First-principles data

AsH₃ adsorbed on the clean Ir(111) surface, associative (non-dissociative) adsorption at 0.98 nm⁻² / RPBE (remark: at best metastable, as a reacted form is lower in r2SCAN+rVV10) / d_min(As_ads-Ir_surf): 2.41 Å